Computed values

| Formula | System | Method | Remark | Result |
|---|---|---|---|---|
| bilayer of H-WSTe (S-W-Te from the bottom) in AbA AcA stacking | anion positions in capital letters, lowest atomic plane first | rev-vdW-DF2 | not checked against measurements; rough, as the gap is nearly or fully closed | electrostatic potential step (vacuum above minus below) 2648.4 mV |
| a bilayer of GaSe-type GaInSe2 (Se-Ga-In-Se from the bottom) on ZrSe2 in AbC AccA stacking | sites lettered from the bottom, anions in capitals, strained to a common lattice | optB86b-vdW | not checked against measurements | electrostatic potential step (vacuum above minus below) -199.7 mV; interlayer shear mode of rigid layers 14.4 cm-1; interlayer breathing mode of rigid layers 28.5 cm-1 |
| parallel heterobilayer of CdCl<sub>2</sub> on SnSe<sub>2</sub> with AbC AbC stacking | stacking listed bottom to top, anions in uppercase, layers strained to a common in-plane lattice constant | optB86b-vdW | not checked against measurements | electrostatic potential step (vacuum above minus below) 76.8 mV; interlayer shear mode of rigid layers 15.3 cm-1; interlayer breathing mode of rigid layers 28.6 cm-1 |
| a bilayer of ZrSSe (Se-Zr-S from the bottom) on ZrS2 in AbC CaB stacking | sites lettered from the bottom, anions in capitals, strained to a common lattice | optB86b-vdW | not checked against measurements | electrostatic potential step (vacuum above minus below) 63.3 mV |
| parallel bilayer of GaSe-type InS on ZrSe2 midway between AbC AbbA and AbC BccB stacking | stacking listed bottom to top, anions in uppercase, layers strained to a common in-plane lattice constant | rev-vdW-DF2 | not checked against measurements | electrostatic potential step (vacuum above minus below) -13.9 mV |
| a bilayer of HfSSe (S-Hf-Se from the bottom) on ZrS2 in AbC BcA stacking | sites lettered from the bottom, anions in capitals, strained to a common lattice | HSE06-D3(BJ) on r2SCAN+rVV10 geometries | not checked against measurements | electrostatic potential step (vacuum above minus below) -36.9 mV |
| a bilayer of GaSe-type GaInSe2 (Se-Ga-In-Se from the bottom) on SnSe2 in AbC AccA stacking | sites lettered from the bottom, anions in capitals, strained to a common lattice | HSE06-D3(BJ) on r2SCAN+rVV10 geometries | not checked against measurements | electrostatic potential step (vacuum above minus below) -220.8 mV |